First-principles data

Calculations on WHfS₂Te₂ (P6̄m2) with LDA (VWN) yield a DOS near EF (about ±0.2 eV) of 0.499 states/eV per atom.

Calculations on Ti₂WAl₅ (Pmm2) with DFT-PBEsol yield a cell volume per atom of 15.4 Å3/atom.